Formula  Symmetry  System  Method  Remark  Result  experiment
niobium carbide Nb10C7  C2/m, no. 12  -  GAM  -  DOS near E_F (about ±0.4 eV) 0.440 states/eV per atom  -
Al4NP3  R3m, no. 160  (11-20) face, 9.2 Å film  HISS  -  valence band maximum below the vacuum level 6.29 eV  -
ordered LaZnSi0.75Ge0.25  Imm2, no. 44  -  PBEsol  -  volume 21.9 A^3/atom  -
La3CoAl3Sn2 intermetallic  P-62m, no. 189  (10-10) face, 19.2 Å film  HSE12s  -  work function 3.17 eV  -
Ta2VFe3 intermetallic  R-3m, no. 166  Zr-for-vanadium substitution, 1 in 4  PBEsol+DMFT  -  maximum PM-phase persistent d-shell moment 0.714 μ_B; maximum equal-time d-shell moment 1.939 μ_B  -
Pt3Cu2 intermetallic  P4/m, no. 83  (110) face, 4.3 Å film  HSE06  -  work function 4.96 eV  -
Ca6Pd5Ag  Cmmm  neutral Ca vacancy (next to 2 Ag, 6 Ca and 6 Pd), 36-atom cell  HSE12s  -  DOS near E_F (about ±0.4 eV) 0.326 states/eV per atom  -
Ru2Al3 intermetallic  I4/mmm, no. 139  Mn-for-Al substitution (next to 6 Al and 8 Ru), 1 in 15  PET-OMat-S (machine-learned potential)  -  energy of substitution 1.19 eV  -
MoRuCoSi3  R3m  Al substituting for Si (next to 4 Co and 6 Si), 1 in 18  HSE06  -  DOS near E_F (about ±0.4 eV) 0.259 states/eV per atom  -
1T-TiS2  P-3m1, no. 164  -  HSE06+D3(BJ)  -  calculated largest energy gap near the Fermi level 0.576 eV; calculated energy separation between the highest filled and lowest empty states 0.576 eV  band gap = 0.17 eV (1T)
ZrTl2Cl4Br2  C2/m, no. 12  -  HSE06  -  calculated E_g 4.16 eV  -
BeZn2Hg2Te5  P1  -  SevenNet-l3i5 (machine-learned potential)  -  G_Hill 17.01 GPa; Hill Young's modulus E_H 45.02 GPa; maximum zone-centre vibrational frequency of the computational cell 349.8 cm-1; formation energy referenced to the I-4 phases of BeZn4Te5 and BeHg4Te5 5.606 meV/atom; VRH Poisson's ratio 0.323; longitudinal sound velocity v_l (polycrystalline) 3.203 km s⁻¹  -
molybdenum bromide MoBr4  C2/m, no. 12  neutral Mo monovacancy, 30-atom cell  r2SCAN  doubtful: the cell, or its vacuum, may be too small for this result  net magnetic moment of the simulation cell (spin only) 4 μ_B; largest single-site spin moment (m_max) 0.930 μ_B  -
Mo4Fe3 intermetallic  Cmmm, no. 65  neutral Mo monovacancy (15-fold site), 42-atom cell, Fe-rich  PET-OMat-S (machine-learned potential)  -  energy of formation 3.09 eV  -
SiS2  C2  -  HSE06  -  calculated largest energy gap near the Fermi level 3.520 eV; calculated energy separation between the highest filled and lowest empty states 3.520 eV  -
ScPS4  -  Sn-for-Sc substitution in a sheet, 1 in 6  r2SCAN  -  valence band maximum below the vacuum level 5.87 eV  -